DFT (r2SCAN) gives Cd2Hg3S3Se2 (Imm2) a lowest optical phonon at the zone centre (negative if imaginary) of 18.80 cm⁻¹.